First-principles data

Formula, System, Method, Result
manganese–selenium neutral-atom pair in isolation, most stable electronic state found, scalar-relativistic r2SCAN, highest occupied molecular orbital (HOMO) energy at r = 2 Å -5.26 eV
ruthenium–cesium neutral-atom pair in isolation, most stable electronic state found, scalar-relativistic r2SCAN, highest occupied molecular orbital (HOMO) energy at r = 1.4 Å -4.89 eV; highest occupied molecular orbital (HOMO) energy at r = 1.5 Å -5.00 eV; highest occupied molecular orbital (HOMO) energy at r = 1.6 Å -4.72 eV; highest occupied molecular orbital (HOMO) energy at r = 1.8 Å -4.09 eV; highest occupied molecular orbital (HOMO) energy at r = 2 Å -3.45 eV; highest occupied molecular orbital (HOMO) energy at r = 2.2 Å -3.04 eV